Computed values

Calculations on PdFeOTe (P4/nmm) (under 3 GPa pressure) with GGA-PBEsol yield a calculated VBM–CBM gap of 0.00 eV.
With HSE06+D3(BJ), we obtain for ScSBr (C2/m) a calculated VBM–CBM gap of 3.04 eV.
With PBE0, we obtain for ZrO2 (P42/nmc) a calculated VBM–CBM gap of 6.48 eV. Experiment gives ZrO2 (P42/nmc) a band gap of 5.8 eV (tetragonal).
Calculations on CaRhSn (P4/nmm) with MS0 yield a calculated VBM–CBM gap of 0.00 eV.